hcp Rh (P6$_{3}$/mmc) / RPBE / theoretical energy band gap: 0.00 eV [observed: Rh (phase not stated): band gap 0 eV (a metal, no gap)]
beta-Ge$_{3}$N$_{4}$ (P6$_{3}$/m) / PBEsol / theoretical energy band gap: 2.13 eV
HfS$_{4}$Sn, slab model of the (110) surface, ~8 Å slab cut parallel to {100} of the cubic parent structure, with Se occupying the outermost S sites / HSE06@PBE / theoretical energy band gap: 1.64 eV
InS, ultrathin sheet / HSE06@PBE / theoretical energy band gap: 2.76 eV
Ge$_{3}$H, ultrathin sheet, outermost H replaced by F / LDA / theoretical energy band gap: 0.00 eV
thortveitite (O$_{7}$Sc$_{2}$Si$_{2}$) / PBE / theoretical energy band gap: 4.43 eV
monoclinic ordered In$_{0.75}$Al$_{0.25}$As (Cm) / HSE06+D3(BJ) / theoretical energy band gap: 0.59 eV
PbS$_{2}$Sn, ultrathin sheet / HSE06@PBE / theoretical energy band gap: 1.65 eV